{"compound": "[Zn(H₃SiO₄)(H₂O)₅]⁺ dissolved in water", "system": "octahedral, singlet, ligand bound by 1 O, protonated at O ×3; ligand, in any protonation state: silicate", "method": "ωB97M-V/SMD//B3LYP-D4 with no outer waters", "Zn–O(ligand) Wiberg bond index": 0.17, "lowest Wiberg index between zinc and an aqua ligand": 0.10, "largest Zn–O(water) Wiberg bond index": 0.11}
{"compound": "[Zn(SO₃)(H₂O)₅] in aqueous solution", "system": "octahedral, singlet, ligand bound by 1 O; ligand, in any protonation state: sulfite", "method": "ωB97M-V/SMD//B3LYP-D4 with no outer waters", "Zn–O(ligand) Wiberg bond index": 0.18, "lowest Wiberg index between zinc and an aqua ligand": 0.10, "largest Zn–O(water) Wiberg bond index": 0.11}